Computed values

1. third transition state in the aqueous cleavage of the Ge-Ge bond of GeH(GeH3)F-GeH3 (a cluster model of germanium) by OH⁻, 3 further explicit waters, etchant at 1 mol/L, associative path; at this point: H transfer: ωB97M-V/SMD//B3LYP-D4 net atomic charge of the germanium centre from intrinsic atomic orbitals 1.07 e, IAO atomic charge on the departing Ge atom -0.07 e
2. second intermediate in the aqueous cleavage of the Ge-Ge bond of GeH(OH)2-GeH3 (a cluster model of germanium) by HF, 3 further explicit waters, etchant at 1 mol/L, associative path; at this point: with the bond broken and a new group on the center: ωB97M-V/SMD//B3LYP-D4 net atomic charge of the germanium centre from intrinsic atomic orbitals 1.57 e, IAO atomic charge on the departing Ge atom -0.32 e, Wiberg bond index (WBI) for the new Ge-F bond 0.61
3. reaction intermediate for Ge–Si bond cleavage by HF₂⁻ in the SiGe cluster model Ge(SiH₃)(OH)₂-SiH₃ in aqueous solution, 4 further explicit waters, etchant at 1 mol/L, direct path with no adduct; at this point: with the bond broken and a new group on the center: ωB97M-V/SMD//B3LYP-D4 net atomic charge of the germanium centre from intrinsic atomic orbitals 1.37 e, IAO atomic charge on the departing Si atom -0.28 e, Wiberg bond index (WBI) for the new Ge-F bond 0.61